Simulation summary

r²SCAN+rVV10 run on B-substituted rutile TiO2 (16-f.u. supercell, 2 B_Ti, 1 oxygen vacancy), lowest arrangement found, stress-free, space group P1 (remark: not checked against measurements) finished: effective number of nearest neighbors around B = 3, maximum displacement of boron atoms from their ideal sites = 1.14 angstrom, maximum displacement of oxygen atoms from their ideal sites = 0.32 angstrom
r²SCAN+rVV10 run on B-substituted rutile TiO2 (12-f.u. supercell, 2 B_Ti, 1 oxygen vacancy), lowest arrangement found, stress-free, space group P1 (remark: not checked against measurements; the rutile cell is partly reconstructed; the rutile cell can't hold a distortion that may lower it) finished: effective number of nearest neighbors around B = 3.4, maximum displacement of boron atoms from their ideal sites = 1.65 angstrom, maximum displacement of oxygen atoms from their ideal sites = 0.48 angstrom